Calculations on m-phase Hf0.5Zr0.5O2 (P21/c) with a titanium content of 12.5% of all cations (stress-free, Hf14Zr14Ti4O64 SQS supercell, one configuration) with HSE06 on r²SCAN+rVV10 geometries (remark: not checked against measurements) yield a theoretical band gap (counting any defect levels) of 4.6 eV.

Calculations on an isolated pair of neutral Sn and Au atoms (lowest electronic state found, relative to the separate atoms) with scalar-relativistic MP2 (remark: not checked against measurements) yield an interaction energy (0.9 Å apart) of 513.1 eV, an interaction energy (1 Å apart) of 326.4 eV, an interaction energy (1.1 Å apart) of 210.7 eV, an interaction energy (1.2 Å apart) of 137.0 eV, an interaction energy (1.3 Å apart) of 87.81 eV and an interaction energy (1.4 Å apart) of 55.96 eV.

With r²SCAN, we obtain for substitutional hydrogen on an oxygen site, H_O, in amorphous indium gallium zinc oxide (In:Ga:Zn = 1:3:2) (H sitting 1.55 Å from the Ga it is bonded to, first O neighbour of H at 2.49 Å, defect in the -1 charge state) (remark: a learned potential made the glass; this method's wavenumbers just missed their lab check) a highest harmonic wavenumber of H of 1954 cm-1 and a Bader charge of H of -0.40 e.

Calculations on the complex formed by an Al vacancy and interstitial H (V_Al–H_i) in α-aluminium oxide (charge 0, spin 1, about C1 symmetry, nucleus: Al with 6 O at 1.83 to 1.96 Å, 1.87 Å from the atom with the most spin) with PBEsol on HSE06 geometries (remark: the ground state is unsure; the isotropic part lacks core polarization) yield an isotropic ²⁷Al hyperfine coupling a of -9.96 MHz and an axial ²⁷Al hyperfine coupling b (A∥ = a + 2b) of 0.45 MHz.